First-principles data

Q: What does PBEsol ΔSCF on r2SCAN+rVV10 geometries give for a C atom (bonded to O and Co, and to O of the surface) of intact adsorbed CoCp(CO)2 on clean monoclinic HfO2(-111) slab (coverage 0.76 per nm²) (remark: not checked against measurements; less sure, as electrons probably drifted into a level that the hole pulls down)?
A: The core-level C 1s binding-energy shift (relative to C bonded to O and Co in gaseous CoCp(CO)2) is -0.69 eV.

Task: estimate the r2SCAN ΔSCF on r2SCAN+rVV10 geometries result for a C atom (bonded to 3 H and C; one of 2 alike) of intact adsorbed iPrOH on adsorbate-free Cu (100) facet (coverage 0.99 per nm²) (remark: not checked against measurements; the hole is probably overscreened in this small cell).
Answer: core-level C 1s binding-energy shift (relative to C bonded to 3 H and C in gaseous iPrOH, a mean over 2 such atoms, after adding the adsorbate-free surface's work function) -0.40 eV and final-state (screening) part of the C 1s shift (relative to C bonded to 3 H and C in gaseous iPrOH, a mean over 2 such atoms, after adding the adsorbate-free surface's work function) -1.74 eV

Task: estimate the RPBE ΔSCF on r2SCAN+rVV10 geometries result for a C atom (bonded to 3 H and Hf, and to 3 Mo of the surface) of intact adsorbed Hf(MeCp)2Me(OMe) on adsorbate-free Mo (110) facet (coverage 0.65 per nm²) (remark: not checked against measurements; partly dissociated, with a bond stretched by over 18%; at best metastable, as a reacted form is lower).
Answer: core-level C 1s binding-energy shift (relative to C bonded to 3 H and Hf in gaseous Hf(MeCp)2Me(OMe), after adding the adsorbate-free surface's work function) 1.23 eV

Q: What does PBEsol ΔSCF on r2SCAN+rVV10 geometries give for a C atom (in C7H12HfNO; bonded to H, 2 C and Hf; one of 5 alike) of the adsorbed product of the step O-Hf(C5H5)(NMe2)2* + H2O → O-Hf(C5H5)(NMe2)(OH)* + HNMe2 (earlier: HfCp(NMe2)3 binds at O-H and loses NMe2 as HNMe2) on ZrO2(001) (monoclinic, hydroxylated, bridging OH at 7.5 nm⁻²) (coverage 0.93 per nm²) (remark: not checked against measurements; the product may have lower forms)?
A: The C 1s ΔBE relative to C bound to H, 2 C and Hf in gaseous CpHf[N(CH3)2]3 is -0.29 eV.